[Ga(NO3)2(H2O)4]⁺(aq), octahedral, singlet, ligand bound by 2 O; ligand, in any protonation state: nitrate; B3LYP-D4/C-PCM with 12 explicit outer waters; mean gallium–ligand oxygen bond length 2.034 angstrom; mean bond length ⟨Ga–Ow⟩ 1.980 angstrom; hydrogen-bond number NHB (donor: solute, acceptor: outer waters) 6; total number of HBs accepted from the outer solvating waters 4